DFT results

[r²SCAN+SOC] Cd2Os2LaC (space group No. 123): density of states within about 0.2 eV of the Fermi energy = 0.552 states/eV per atom
[DFT-HSE06] AlNi3 (space group No. 65): density of states within about 0.2 eV of the Fermi energy = 0.431 states/eV per atom
[LDA (VWN)] CoNiW2P4 (space group P-3m1), at 1.5 GPa: density of states within about 0.2 eV of the Fermi energy = 0.325 states/eV per atom
[DFT-r2SCAN] PtTi4Al5 (space group P4/m): density of states within about 0.2 eV of the Fermi energy = 0.543 states/eV per atom